Simulation summary

MnP-type RhSi(011) (axes b < a < c), Si-terminated, with an atomic O adlayer, 1.58 nm² surface supercell; rev-vdW-DF2 (remark: the surface itself rearranges; at best metastable in rev-vdW-DF2; may be far too high, as forms that rebuild the surface were set aside); work function Φ at 15.2 nm⁻²: 7.18 eV; average QTAIM (Bader) charge per adsorbate at 15.2 nm⁻²: -1.35 e